DFT results

## Pt₂S₈SnV in P3m1, trigonal
optPBE-vdW results
calculated band gap: 0.00 eV

## ClF₃H₂Na₆ in Cm, monoclinic
DD-r²SCANH+SOC results
calculated band gap: 7.13 eV